clean (010) face of orthorhombic NiSi (Pnma, shortest axis b), surface Ni atom (bonded to 4 Si, and to Mg of the adsorbate; level with the adsorbate-free surface's top heavy atom) beside adsorbed MgCp2 (with a ligand detached from its metal), coverage 0.89 per nm² / PBEsol ΔSCF on r2SCAN+rVV10 geometries (remark: its lab check passed, but had no case like this; the thin slab distorts; the surface is metastable, as it has a lower form; partly dissociated, with a bond stretched by over 18%; at best metastable, as a reacted form is lower) / binding energy offset of the nickel 2p3/2 photoemission peak from the substrate's own peak -0.66 eV